Computed values

Within DFT-r2SCAN, Ag4Al (space group Immm, #71) (under an applied pressure of 10 GPa) is found to have a lattice parameter along the a axis of 2.851 Å, a b lattice parameter of 3.827 Å, a length of lattice vector c of 14.27 Å, a crystal density of 9.777 g/cm3, a mean distance to the closest neighbouring atom of 2.763 Å and a minimum distance from Al to its nearest neighbors of 2.750 Å.
ordered Sn0.5Ge0.5O (space group P4mm, #99) ((001) biaxial strain, ε = -4.5%) was studied in rVV10, where its lattice parameter along the a axis equals 3.606 Å, its length of lattice vector c equals 4.890 Å, its crystal density equals 5.831 g/cm3, its mean distance to the closest neighbouring atom equals 2.115 Å, its minimum distance from Sn to its nearest neighbors equals 2.215 Å and its first-shell Sn bond distance (max.) equals 2.215 Å.
RbSnInBr4Cl2 (space group C2, #5) ((001) biaxial strain, ε = -0.8%) was studied in DFT-r2SCAN, where its lattice parameter along the a axis equals 7.070 Å, its b lattice parameter equals 12.79 Å, its length of lattice vector c equals 7.409 Å, its crystal density equals 3.522 g/cm3, its mean distance to the closest neighbouring atom equals 2.724 Å and its minimum distance from Rb to its nearest neighbors equals 3.269 Å.
Within DFT-r2SCAN, MoN2 (space group P-6m2, #187) is found to have a lattice parameter along the a axis of 2.909 Å, a length of lattice vector c of 3.881 Å, a crystal density of 7.235 g/cm3, a mean distance to the closest neighbouring atom of 1.626 Å, a minimum distance from N to its nearest neighbors of 1.395 Å and a first-shell N bond distance (max.) of 1.395 Å.
When Li2Te (Fm-3m) is measured, a = 6.517 Å (antifluorite) and the density is 3.39 g/cm³ (fluorite, X-ray). Within DFT-r2SCAN, antifluorite Li2Te is found to have a lattice parameter along the a axis of 6.512 Å, a crystal density of 3.403 g/cm3, a mean distance to the closest neighbouring atom of 2.820 Å and an average bond length from Te to its 8 closest atoms of 2.820 Å.
Mg3Au2Zn (space group Cmmm) was studied in DFT-r2SCAN, where its lattice parameter along the a axis equals 4.605 Å, its b lattice parameter equals 13.87 Å, its length of lattice vector c equals 3.269 Å, its crystal density equals 8.462 g/cm3 and its mean distance to the closest neighbouring atom equals 2.797 Å.
Within DFT-r2SCAN, Zn4AsPN6 (space group Cm) is found to have a lattice parameter along the a axis of 5.510 Å, a b lattice parameter of 9.457 Å, a length of lattice vector c of 5.046 Å, a crystal density of 5.702 g/cm3, a mean distance to the closest neighbouring atom of 1.795 Å and a conventional unit-cell parameter β of 90.32 °.
Within DFT-r2SCAN, InAl2BN4 (space group P-42m) (+2% biaxial strain in the (001) plane) is found to have a lattice parameter along the a axis of 4.468 Å, a length of lattice vector c of 4.186 Å, a crystal density of 4.681 g/cm3, a mean distance to the closest neighbouring atom of 1.791 Å, a minimum distance from B to its nearest neighbors of 1.675 Å and a first-shell B bond distance (max.) of 1.675 Å.